An In atom (bonded to 5 O; to 6 O without the defect; 2.72 Å from the defect) at interstitial H (charge -1; as a hydroxyl; nearest metals Zn at 2.3 Å, Zn at 2.6 Å, Zn at 2.6 Å, In at 2.7 Å and Zn at 2.9 Å) in a-InGaZnO4 cooled at a rate of 3 × 10¹² K/s was studied in LAK on r2SCAN geometries (remark: such values missed their lab check, which had only other elements; a learned potential made the glass; metals trap two of the electrons, and in HSE06 such forms are almost never as stable as charge +1; includes a lasting rearrangement of the glass; the sign means little, as η is near 1), where its C_Q(¹¹⁵In) equals 151 MHz.
An In atom (bonded to 6 O; to 5 O without the defect; 2.69 Å from the defect) at interstitial H (charge +1; as a hydroxyl; nearest metals Zn at 2.3 Å, Zn at 2.6 Å, Zn at 2.6 Å, In at 2.7 Å and In at 2.8 Å) in amorphous In-Ga-Zn-O (In:Ga:Zn = 1:1:2) was studied in r2SCAN meta-GGA (remark: such values missed their lab check, which had only other elements; a learned potential made the glass), where its C_Q(¹¹⁵In) equals 171 MHz and its quadrupolar asymmetry parameter ηQ equals 0.35.